Computed values

[DFT-r2SCAN] ordered Pd₃In₁.₅Ga₀.₅Hf [Cmmm]: mean Ga–neighbor distance (8 nearest neighbors) = 2.770 angstrom